DFT results

transition-state theory on r2SCAN+rVV10 (no better than guessing on published processes) gives the initial uptake of trichloro(cyclopentadienyl)hafnium after the inhibitor acetic acid (100 Pa; a layer with a one-molecule gap in each cell wherever it stays) on adsorbate-free W(110) against non-crystalline Si3N4 with 4.3 NH2 and 4.3 NH per square nanometre (precursor partial pressure 10 Pa) (remark: this method missed its lab check on sticking probabilities; first steps on ideal surfaces, not a film's selectivity; one patch of a glass that a learned potential made; the limits are for a further step that takes 1 s or no time; the slab has a lower form; this approach missed its lab check on selectivity; uptake on Si3N4 may be too low; uptake on W(110) is rough) a lower limit of log10 of the uptake-rate ratio W(110)/Si3N4 at 150 °C of -34.4, a lower limit of log10 of the uptake-rate ratio W(110)/Si3N4 at 250 °C of -21.4, a lower limit of log10 of the uptake-rate ratio W(110)/Si3N4 at 350 °C of -19.8, an upper estimate of log10 of the uptake rate on W(110) relative to Si3N4 at 150 °C of -17.1, an upper estimate of log10 of the uptake rate on W(110) relative to Si3N4 at 250 °C of -13.6 and an upper estimate of log10 of the uptake rate on W(110) relative to Si3N4 at 350 °C of -11.2.
DFT (PBEsol) gives polar Pca2₁ ZrO2 with cation-site fractions of 3.12% Ga and 3.12% Ta (cell and ions relaxed to zero stress, single Zr30GaTaO64 SQS cell, single-domain state, 1 along the long axis, 3 along P measured from the fluorite phase) (remark: not checked against measurements) a stiffness matrix element C44 of 78 GPa, a stiffness matrix element C55 of 79 GPa and a stiffness matrix element C66 of 114 GPa.
transition-state theory on ωB97M-V//r2SCAN+rVV10 gives the reaction N-H* + Hf(MeCp)2Me(OMe) → N-Hf(MeCp)2(OMe)* + CH4 (Hf(MeCp)2Me(OMe) = methoxo(methyl)bis(methylcyclopentadienyl)hafnium) at a full inhibitor layer of acetylacetone (enol) (bound by Hacac + NH2* → C5H7O2* + NH3; 3.4 per nm²), less one molecule per cell, on amorphous Si3N4 with 4.3 NH2 and 4.3 NH per nm² (1.16 nm² cell, gas at 10 Pa) (remark: not checked against measurements; an unconfirmed saddle; its edge-sharing tetrahedra may be unusually reactive; one patch of a glass that a learned potential made; the slab has a lower form; with estimated vibrations) an Arrhenius activation energy E_a with the adsorbed state as initial state, T = 250 °C of 2.40 eV, a decadic logarithm of the rate coefficient in s⁻¹ for reaction out of the adsorbed state at 250 °C of -12.9, a log10 of the reverse rate constant in s⁻¹ at 250 °C of -1.2 and a log10 γ (γ = reaction probability per collision) at 250 °C of -22.2.
B2GP-PLYP-D3(BJ)//ωB97X-D3(BJ) gives dissociative electron attachment to gas-phase TeO2Cl yielding TeOCl⁻ + O (remark: not checked against measurements; a ground state's spin is unsure) a thermodynamic threshold (T = 0 K) of 0.00 eV.
PBEsol on r2SCAN geometries predicts that Sn on W's site at the coherent twin boundary on (112) in W (Im-3m) (remark: not checked against measurements) has a segregation energy at the site closest to the fault plane (negative = bound) of -0.208 eV and a segregation energy at the lowest-energy site near the fault (negative = bound) of -0.354 eV.
LAK on r2SCAN geometries predicts that a Ga atom (bonded to 5 O at 1.84 to 2.08 Å) in low-density amorphous InGaZnO4 (5.24 g/cm³) (melt-quench model no. 4, without defects) (remark: such values missed their lab check; a learned potential made the glass) has a ⁷¹Ga quadrupolar coupling constant C_Q of 11.3 MHz.
r2SCAN meta-GGA gives Ru at the Σ5 (001) twist grain boundary in fcc Rh (Γ = 1/0.72 atoms/nm²) (remark: only its sign was checked against measurements) a Rice-Wang strengthening energy per solute atom (positive = strengthening, negative = embrittling), solute in its most stable site on either fracture surface of -0.05 eV and a segregation-induced change in ideal work of fracture per unit area, solute at its most stable site on either fracture surface of -0.01 J/m².
r2SCAN+rVV10 predicts that the ligand transfer F* + AlCl(CH3)2 → CH3* + AlFCl(CH3), which hands CH3 to a top Sn atom (originally bonded to 5 O and 1 F) on rutile-structured SnO2(110) after surface fluorination to 9.3 F/nm² (1.29 nm² supercell) (remark: other bonds change too; sensitive to the slab's thickness) has a transition-state Bader charge of the reacting Sn atom of 2.46 e, a transition-state Bader charge of the reacting F atom of -0.87 e, a transition-state Bader charge of the reacting Al atom of 2.43 e and a transition-state Bader charge of the reacting C atom of -0.62 e.